Simulation summary

| Crystal | Space group | Method | Remark | Density [g/cm³] |
|---|---|---|---|---|
| BiAlS3 | Ama2, orthorhombic | r2SCAN+rVV10 | elastically unstable | 4.30 |
| Sr5FeTi4O15 | C2/m, monoclinic | r2SCAN+U | - | 5.17 |
| MgNi2Ge2 | I4/mmm, tetragonal | r²SCAN | - | 6.31 |
| CrHfN | P4/nmm, tetragonal | r²SCAN | - | 11.1 |
| C3H4KN3O4 | C2/m, monoclinic | r2SCAN+rVV10 | - | 2.04 |
| Sr2Au3ZnIn4 | P-4m2 | r²SCAN | - | 8.69 |
| AgNi2GaF8 | Cmmm, orthorhombic | r2SCAN+U | - | 5.05 |
| (H3O)2C2O2N8 | C2/m, monoclinic | r2SCAN+rVV10 | - | 2.00 |